Simulation summary

With TASK, we obtain for an As vacancy with added NH near the interface of Al2O3 on cation-terminated In0.5Ga0.5As(001) (2.0 Å into the In0.5Ga0.5As from interface 1, the upper cation-terminated (001) face of In0.5Ga0.5As against Al2O3) (remark: one site in one model; one charge is only metastable; the same calculation in HSE06 missed its lab check) a transition level above valence band of In0.5Ga0.5As (+1/0) of 1.20 eV and a transition level above valence band of In0.5Ga0.5As (+1/-1) of 0.89 eV.

Calculations on V_As near the interface of coherently strained In$_{0.5}$Ga$_{0.5}$As on InP(001) (0.8 Å deep in In$_{0.5}$Ga$_{0.5}$As from interface 1, site coordinated by 1 Ga and 3 In) with HISS (remark: one site in one model; one charge is only metastable; not converged with the cell's size; the same calculation in HSE06 missed its lab check) yield a transition level above valence band of In0.5Ga0.5As (-1/-2) of 1.34 eV and a transition level above valence band of In0.5Ga0.5As (-2/-3) of 1.42 eV.

Calculations on V_As near the interface of coherently strained In$_{0.5}$Al$_{0.5}$As on In$_{0.5}$Ga$_{0.5}$As(001) (6.6 Å deep in In$_{0.5}$Ga$_{0.5}$As from interface 1, site coordinated by 2 Ga and 2 In) with HISS (remark: one site in one model; one charge is only metastable; not converged with the cell's size; the same calculation in HSE06 missed its lab check) yield a transition level above valence band of In0.5Ga0.5As (+1/-1) of 0.97 eV, a transition level above valence band of In0.5Ga0.5As (0/-1) of 0.95 eV and a transition level above valence band of In0.5Ga0.5As (-1/-2) of 1.42 eV.